formula & space group & theory & result & experimental value \\
\hline
Ac2AgIn3 & Cm & DFT-r2SCAN & formation energy per atom -0.6 eV/atom & - \\
FIMn & P2$_1$/c & r²SCAN+U+rVV10 & occupation n_3d per Mn atom 5.2; centre of gravity of the occupied Mn 3d states with respect to the top of the valence band -3.09 eV; occupation n_5p per I atom 5.5; centre of gravity of the occupied I 5p states with respect to the top of the valence band -1.55 eV; occupation n_2p per F atom 5.7; centre of gravity of the occupied F 2p states with respect to the top of the valence band -5.10 eV & - \\
La$_3$RuSr & Cmmm & DFT-r2SCAN & lightness (L*) 78; a* value -1; b* coordinate in CIELAB colour space 2; CIELAB chroma C* 2 & - \\
Ni$_6$TiW & P$\bar{6}$m2 & DFT-r2SCAN & ρ × λ (worst axis) 18.6 ×10⁻¹⁶ Ω m² & - \\
AgAuTe$_2$ & Immm & r²SCAN+rVV10 & formation energy per atom 0.0 eV/atom & - \\
InLa$_2$Ni$_4$Sb$_3$ & P$\bar{4}$m2 & DFT-r2SCAN & In quadrupolar coupling constant C$_Q$ (absolute value) 234 MHz; highest pure quadrupole resonance frequency of indium 39.0 MHz & - \\
AsCaO$_6$Pd & P312 & DFT-r2SCAN & nearest-neighbour bond length d(As–O) 1.83 Å; nearest-neighbour bond length d(Pd–O) 1.97 Å; nearest-neighbour bond length d(Ca–O) 2.36 Å & - \\
Al$_3$Pd$_2$Ru & P4/mmm & DFT-r2SCAN & mean Bader charge on ruthenium atoms -2.44 e; mean Bader charge on palladium atoms -1.70 e; mean Bader charge on aluminum atoms 1.95 e & - \\
K2MoO2(PO4) & Fmm2 & r²SCAN+U & splitting between the top valence band and the next same-spin band 1.46 eV & - \\
OPmSbZn & P4/nmm & DFT-r2SCAN & in-plane (ab) electron effective mass 0.14 mₑ; effective mass of electrons along the crystallographic c axis 2.1 mₑ & - \\
cubic Br$_3$CdCs & - & r²SCAN+rVV10 shifted to the HSE06 gap & static refractive index n(0) 1.93; high-frequency dielectric constant ε$_∞$ 3.73; n(589 nm) 2.02; photon energy hν at the 1 per micron onset of direct absorption 2.45 eV; calculated absorption onset relative to the band gap 0.51 eV; photon energy hν at the 10 per micron onset of direct absorption 4.79 eV & Br3CdCs (hexagonal, P63/mmc): refractive index 1.76 (at 1000 nm) \\
Ra4ScWReO12 & R3m & DFT-HSE06 & calculated E$_{gap}$ 3.3 eV & - \\
AlAu$_4$Mn & C2/m & DFT-r2SCAN & magnetic moment per atom 0.0 μB per atom & - \\
Am$_9$O$_{16}$ & P$\bar{1}$ & DFT-r2SCAN & nearest-neighbour bond length d(Am–O) 2.18 Å & - \\
Bi$_2$Ti$_4$W & I4/mcm & DFT-r2SCAN & density of states at the Fermi level 0.38 per eV per atom & - \\
VFeIr2 & P4/mmm & DFT-r2SCAN & interband imaginary permittivity ε″ at 0.5 eV 54; interband imaginary permittivity ε″ at 0.75 eV 39; interband imaginary permittivity ε″ at 1 eV 34; interband imaginary permittivity ε″ at 1.25 eV 35; interband imaginary permittivity ε″ at 1.5 eV 44; interband imaginary permittivity ε″ at 2 eV 42 & - \\
Ca$_2$MnO$_6$Ta & P$\bar{1}$ & r²SCAN+U shifted to the HSE06 gap & refractive index (589 nm, 60° from c) 2.05; principal refractive index at 589 nm (16° from a) 2.14; refractive index n at 23° from [010] (λ = 589 nm) 2.16 & - \\
Cu$_2$I$_4$Sn & C2/m & DFT-HSE06 & calculated E$_{gap}$ 2.5 eV & - \\
Ge$_3$N$_2$Sr$_9$ & P$\bar{3}$m1 & DFT-r2SCAN & atomic volume 29 Å³ per atom & - \\
Cl$_2$INbO & C2 & r²SCAN+rVV10 & calculated E$_{gap}$ 1.6 eV & - \\
Hf$_2$NiPt & Amm2 & DFT-r2SCAN & hafnium 5d density of states at the Fermi energy per eV per hafnium atom 0.60; nickel 3d density of states at the Fermi energy per eV per nickel atom 0.22; platinum 5d density of states at the Fermi energy per eV per platinum atom 0.10 & - \\
V4InAl & P4/mmm & DFT-r2SCAN & ρ × λ (worst axis) 117 ×10⁻¹⁶ Ω m² & - \\
InMn$_2$Pt$_5$ & Pbam & DFT-r2SCAN & calculated E$_{gap}$ 0.0 eV & - \\
AgF$_5$Sc & Immm & r²SCAN shifted to the HSE06 gap & a-axis refractive index at 589 nm 1.63; n$_b$(589 nm) 1.55; real part of the refractive index for E ∥ c at 589 nm 1.80 & - \\
Hf$_7$O$_{15}$Sr & P$\bar{1}$ & DFT-r2SCAN & nearest-neighbour bond length d(Hf–O) 1.97 Å; nearest-neighbour bond length d(Sr–O) 2.47 Å & - \\
Sc3InO & Imma & DFT-r2SCAN & occupation n_3d per Sc atom 1.8; band center ε_3d − E$_F$ of occupied Sc states -1.82 eV; occupation n_5s per In atom 1.2; band center ε_5s − E$_F$ of occupied In states -6.04 eV; occupation n_5p per In atom 2.7; band center ε_5p − E$_F$ of occupied In states -2.17 eV & - \\
Cu$_4$Gd$_4$K$_2$S$_9$ & C2/m & DFT-r2SCAN & Weiss constant θ -15 K & - \\
Sm2Ru2O7 & Fd-3m & DFT-r2SCAN & mean Ru spin magnetic moment including the spin polarization it induces 1.85 Bohr magnetons & - \\
GaKP₂S₇ & C2 & r²SCAN shifted to the HSE06 gap & refractive index at 589 nm approximately along c* 2.24; n$_b$(589 nm) 2.38; principal refractive index at 589 nm (3° from a) 2.42 & - \\
C$_8$H$_{15}$Cl$_3$HgN$_2$ & Cc & r²SCAN+rVV10 & atomic volume 11 Å³ per atom & - \\
C12H10Cl2N2O4Pd & P-1 & r²SCAN+rVV10 & mean Bader charge on nitrogen atoms -1.26 e; mean Bader charge on hydrogen atoms 0.24 e; mean Bader charge on palladium atoms 0.79 e; mean Bader charge on carbon atoms 0.45 e; mean Bader charge on oxygen atoms -1.23 e; mean Bader charge on chlorine atoms -0.56 e & - \\
Mo$_3$RbS$_3$ & P6$_3$/m & DFT-r2SCAN & mean Bader charge on rubidium atoms 0.84 e; mean Bader charge on molybdenum atoms 0.76 e; mean Bader charge on sulfur atoms -1.05 e & - \\